{"formula": "O vacancy near the amorphous HfO2/amorphous InGa3Zn2O8 interface", "case": "6.3 Å into the amorphous InGa3Zn2O8 from interface 2, at a site bonded to 3 Ga + 1 Zn", "xc": "r²SCAN", "remark": "one site in one model; the glass itself may hold the carrier; a nearby site is lower; a lower state of another sort isn't counted; a lower structure may be missing; the same calculation in HSE06 missed its lab check", "(+2/0) charge transition level above the VBM of amorphous InGa3Zn2O8 [eV]": 1.31}
{"formula": "O vacancy near the amorphous Al2O3/amorphous InGa3Zn2O8 interface", "case": "2.0 Å into the amorphous Al2O3 from interface 1", "xc": "HSE", "remark": "one site in one model; a metastable level; this method missed its lab check", "(+1/0) charge transition level above the VBM of amorphous InGa3Zn2O8 [eV]": 2.50}